Calculated properties

crystalline W3NbC4 on amorphous HfO2 with 2 O/nm² between them | r2SCAN (remark: a learned potential made the glass) | work function of the parted electrode 5.576 eV | unrelaxed work of separation 3.297 J/m²
largely disordered AuCa deposited on alumina, with 2 O/nm² at the interface | r2SCAN (remark: a learned potential made the glass) | work function of the parted electrode 2.898 eV | unrelaxed work of separation 2.759 J/m²
LaMg deposited on zirconia | r2SCAN (remark: a learned potential made the glass) | work function of the parted electrode 2.874 eV
W3Ni on amorphous ZrO2 | r2SCAN (remark: a learned potential made the glass) | work function of the parted electrode 4.372 eV | unrelaxed work of separation 2.899 J/m²
largely disordered CaMg deposited on hafnium oxide | r2SCAN (remark: a learned potential made the glass) | work function of the parted electrode 2.962 eV | unrelaxed work of separation 2.558 J/m²
largely disordered Y3Ni deposited on alumina, with 2 O/nm² at the interface | r2SCAN (remark: a learned potential made the glass) | work function of the parted electrode 3.014 eV | unrelaxed work of separation 3.608 J/m²
crystalline Mo3TaN4 deposited on zirconia, with 7 O/nm² at the interface | r2SCAN (remark: a learned potential made the glass) | work function of the parted electrode 6.433 eV
CoTc deposited on hafnium silicate | r2SCAN (remark: a learned potential made the glass) | work function of the parted electrode 4.444 eV | unrelaxed work of separation 1.320 J/m²